crystal & symmetry & theory & result \\
\hline
Cs2SrSnBr6 & P4/mmm & r2SCAN+rVV10 & occupied Br 4p band centre relative to the VBM -3.16 eV \\
Y$_{8}$CoCu$_{2}$ & C2/m & DFT (r2SCAN) & average Bader charge of Y 1.04 e; average Bader charge of Co -3.04 e; average Bader charge of Cu -2.62 e \\
Sc$_{2}$Ru$_{3}$Cu & R$\bar{3}$m & DFT (r2SCAN) & real part ε$_{1}$ of the complex permittivity for 633 nm light -12; imaginary relative permittivity (2nk) at 633 nm 32 \\
Y$_{3}$SbO$_{7}$ & P$\bar{1}$ & DFT (r2SCAN) & E(VB) − E(VB−1) 0.00 eV \\
Ir$_{2}$Cu$_{3}$Zn$_{3}$ & Pmmm & DFT (r2SCAN) & absorptive part of the interband relative permittivity at 0.5 eV 34; absorptive part of the interband relative permittivity at 0.75 eV 28; absorptive part of the interband relative permittivity at 1 eV 20; absorptive part of the interband relative permittivity at 1.25 eV 17; absorptive part of the interband relative permittivity at 1.5 eV 19; absorptive part of the interband relative permittivity at 2 eV 16 \\
Sr$_{2}$ErPaBi$_{4}$ & P2/m & r2SCAN+rVV10 shifted to the HSE06 gap & long-wavelength limit of the optical refractive index n$_{∞}$ 4.14; ε$_{∞}$ 17.1; refractive index at a wavelength of 589 nm 3.55; optical birefringence (λ → ∞) 0.475; birefringence Δn at 589 nm 0.674; energy at which direct absorption first reaches 1 per micrometre 0.53 eV \\
ordered Ni$_{3}$Ge$_{0.5}$Si$_{0.5}$ & P4/mmm & DFT (r2SCAN) & compression modulus 227 GPa \\
PdO$_{2}$ & Pnnm & DFT (r2SCAN) & ∂E$_{g}$/∂p 11.5 meV/GPa; calculated ∂E$_{g}$/∂(ln V) -2.38 eV; calculated direct-gap volume deformation potential a$_{V}$ -3.37 eV; B 207 GPa \\